Compound  Space group  Case  Functional  Remark  Result
clean Mo(110)  -  C atom (in C5H5; bonded to H and 2 C, and to 2 Mo of the surface; one of 4 alike) of the adsorbed product of the step RuCp2 → Ru(C5H5)* + C5H5*, coverage 0.89 per nm²  r²SCAN+rVV10  the product may have lower forms  bond length C-H 1.08 Å; shortest bond length C-C 1.47 Å; longest bond length C-C 1.49 Å; shortest bond length C-Mo (to the surface) 2.35 Å; longest bond length C-Mo (to the surface) 2.51 Å; height above the adsorbate-free surface's top heavy atom 2.0 Å
alpha-GaN  -  point defect Na_{Ga}, charge -2, no free-carrier scattering, 1e20 defects/cm³, averaged over directions  HSE06 (partly with r²SCAN force constants) + T-matrix and Boltzmann transport  the same calculation in r2SCAN missed its lab check on dopants that give free carriers; the defect's scattering is probably a little low  reduction of the lattice thermal conductivity at 300 K 43 %; added thermal resistivity at 300 K 3.2 m K/kW
HfZrO4  Pc  S on O's site, an ordered alloy, in its lowest form at each charge  r²SCAN  the supercell may bias an open shell's anisotropy; not checked against measurements  slope of the formation energy with tensile biaxial strain in the (001) plane (charge -1, Fermi level at the valence band top) -223 meV/%; slope of the formation energy with tensile strain under uniaxial stress along [100] (charge -1, Fermi level at the valence band top) -49 meV/%
Ni2Si  Pnma  interstitial B  r²SCAN  -  relaxation volume (192-site supercell) 9.9 Å³; distance from the defect atom to the nearest Ni atom 1.87 Å; Bader charge of the B defect atom -0.67 e
W(CH3C(CH2)(CH3)N) adsorbed on Si-terminated tetragonal WSi2(112)  -  -  RPBE//rev-vdW-DF2  the same calculation in rev-vdW-DF2 missed its lab check  formation energy (against W(s), CH4(g), NH3(g) and H2(g)) 4.04 eV
a-Ga-Zn-O (cation ratio Ga:Zn = 5:1)  -  O atom (bonded to 3 Ga at 1.83 to 1.93 Å), defect-free, quenched sample 1  r²SCAN with semicore states  such values missed their lab check; a learned potential made the glass  quadrupole coupling C_Q of ¹⁷O 6.94 MHz
amorphous multicomponent oxide with In, Ga and Zn cations in a mole ratio of 2:1:2  -  O atom (bonded to 1 In, 1 Ga and 2 Zn; 2.85 Å from the defect) at an O vacancy holding one H (charge +1; as H on metal; the missing O was bonded to 1 In, 1 Ga and 1 Zn; nearest metals Ga at 1.6 Å, Zn at 2.0 Å, In at 2.4 Å, Zn at 3.5 Å and Zn at 3.7 Å)  LAK on r²SCAN geometries  such values missed their lab check; a learned potential made the glass  quadrupole coupling C_Q of ¹⁷O -2.89 MHz
pair of neutral Ti and Sn atoms in vacuum  -  lowest electronic state found, relative to the separate atoms  scalar-relativistic LDA  not checked against measurements  interaction energy (1.2 Å apart) 68.15 eV; interaction energy (1.3 Å apart) 44.62 eV; interaction energy (1.4 Å apart) 28.88 eV; interaction energy (1.5 Å apart) 18.20 eV; interaction energy (1.6 Å apart) 11.17 eV; interaction energy (1.8 Å apart) 3.256 eV
AlHCl2_ads on iridium (111)  -  -  rev-vdW-DF2  a bond is so stretched that an adsorbate may be little more than its pieces  shortest bond from adsorbate Al to surface Ir 2.45 Å; shortest bond from adsorbate Cl to surface Ir 2.50 Å; shortest bond from adsorbate H to surface Ir 1.63 Å; longest Al-Cl bond length within the adsorbate 2.25 Å
gas-phase reaction Ga(iPr-fmd) → Ga + iPr-fmd  -  iPr-fmd: N,N'-diisopropylformamidinato  PBE0-D3(BJ)  -  Ga-N distance to the leaving ligand in the reactant 2.153 Å; total Wiberg-Mayer bond order to the leaving ligand 1.04; Bader charge on the leaving ligand in the reactant -0.65 e; electronic dissociation energy to unrelaxed fragments 370 kJ/mol
the reaction 5 Al(CH3)3(g) + TiF4(g) → TiAl(s) + 4 Al(CH3)2F(g) + 7 CH3(g)  -  -  ωB97M(2) with measured sublimation enthalpies and rev-vdW-DF2's formation energy of the solid  the same calculation in ωB97M-V missed its lab check  reaction enthalpy at 298 K 10.81 eV
Si substituting for Al at the metastable form of the coincidence interface of RuAl(110) with O-terminated α-quartz SiO2(0001)  -  one solute atom per 1.26 nm², matched at 10:6 surface cells, rotated by 0°, SiO2 strained by 1.1% and -1%  GGA-PBEsol  not checked against measurements; an idealized interface, with no sites tried inside the SiO2; the partner has distorted; the clean interface may be only metastable; the interface was relaxed in a higher electronic state  segregation energy from a substitutional site in bulk RuAl (negative if bound) (most stable site) -0.25 eV
the reaction CH3C(CH3)(O)NC(CH3)N* → CH3C(CH3)NC(CH3)N* + O* on Cu(111)  -  -  rev-vdW-DF2  -  C-O distance in the transition state (breaking bond) 2.05 Å; magnitude of the transition state's imaginary frequency (rigid slab) 291 cm-1; net Bader charge on the adsorbate in the transition state -1.46 e; zero-point correction to the forward barrier -0.04 eV
aqueous ligand substitution [SbF4(H2O)]⁻ + F⁻ → [SbF5]²⁻ + H2O  -  -  ωB97M-V/SMD//B3LYP-D4 with 12 explicit outer waters  this method missed its lab check; the method's mean absolute error on like measurements is 1.8 log units  log10 of the binding constant at 25 °C -3.5; standard Gibbs energy of reaction at 25 °C 19.8 kJ/mol
amorphous SiBCN with 8 at.% H (Si28B24N54C8H10 model)  -  reaction Si-N + H2O → Si-OH + H-N of one molecule with one Si-N bond, at one 1.71 Å bond picked as typical, with the attacked Si bonded to 3 N and 1 C, and the leaving N to 1 H and 2 Si at angles of 114° and 128° to the bond  r²SCAN on r²SCAN+rVV10 geometries  the same calculation in r2SCAN+rVV10 missed its lab check on reaction energies; the glass is a bond-switching model; this glass's gap and easiest reactions may be those of defects; the attacked bond doesn't fully break  reaction energy (from the free gas and the empty glass, negative if favourable) 1.33 eV
O at an interstitial site in amorphous Ga-Zn oxide (Ga:Zn = 1:5 at. ratio)  -  at a site where it rests at charge 0 as a peroxide ion, with O bonded to Zn at 2.01 Å, Zn at 2.05 Å, Zn at 2.08 Å, and O bonded to Zn at 2.00 Å, Zn at 2.14 Å  HSE06 (relaxed in HSE06)  a learned potential made the glass; not checked against measurements, and a related check on crystals missed; one site in one model; includes a lasting rearrangement of the glass; a lower form of another sort isn't counted  transition level below conduction band (-1/-2) 1.74 eV; transition level above valence band (-1/-2) 0.85 eV